## PdS4Zr [P2/m, no. 10], (100)-plane biaxial strain: +2.4%, cell clamped out of plane
rVV10 results
energy relative to the unstrained structure: 10.45 meV per atom
mean in-plane normal stress in the tension-positive convention: 3.180 GPa

## Al2FeO6Ru [R3, no. 146], (0001)-plane biaxial strain: +2.25%, cell clamped out of plane
PET-OMat-S (machine-learned potential) results
energy relative to the unstrained structure: 14.00 meV per atom
mean in-plane normal stress in the tension-positive convention: 9.729 GPa

## Te2W, nanosheet, +3% in-plane biaxial strain
r²SCAN results
energy relative to the unstrained structure: 21.87 meV per atom
average in-plane stress σ2D (+ tensile, − compressive): 3.057 N/m

## AsGa6Sb5 [Cm, no. 8], [001]–[010] shear strain: +0.75%
r²SCAN results
energy relative to the unstrained structure: 0.129 meV per atom
shear stress: 0.196 GPa

## CdMgO3Zn [P-3m1, no. 164], biaxially strained by +2% in the (11-20) plane
PBEsol results
energy relative to the unstrained structure: 6.574 meV per atom
mean in-plane normal stress in the tension-positive convention: 5.267 GPa

## Te-I, biaxially strained by +0.5% in the (10-10) plane
PBE+D3(BJ) results
energy relative to the unstrained structure: 0.324 meV per atom
mean in-plane normal stress in the tension-positive convention: 0.338 GPa

## Sb2Se3, nanosheet, -1% in-plane biaxial strain
SevenNet-0 (machine-learned potential) results
energy relative to the unstrained structure: 0.652 meV per atom
average in-plane stress σ2D (+ tensile, − compressive): -0.222 N/m

## B1 CaS, +2% strain along the [001] axis, no transverse cell relaxation
B3LYP results
remark: doubtful: it includes the strain energy of another functional's geometry
energy relative to the unstrained structure: 0.323 meV per atom

## S2Zr [P-3m1, no. 164], biaxially strained by -0.75% in the (0001) plane
LDA results
remark: doubtful: it includes the strain energy of another functional's geometry
energy relative to the unstrained structure: -2.248 meV per atom

## GeSi [Cm, no. 8], uniaxial strain ε = +1.5% along [100]
GFN1-xTB (tight binding) results
energy relative to the unstrained structure: 1.946 meV per atom
σ (uniaxial, tension positive): 1.683 GPa

## CuAu-ordered GaInSb2 [P-4m2, no. 115], [110]–[001] shear strain: +1.8%
PBEsol results
energy relative to the unstrained structure: 0.974 meV per atom
shear stress: 0.555 GPa

## AuMn4Zn3 [P4/mmm, no. 123], uniaxial strain ε = -0.5% along [100]
MACE-MPA-0 (machine-learned potential) results
energy relative to the unstrained structure: -0.006 meV per atom
σ (uniaxial, tension positive): 0.031 GPa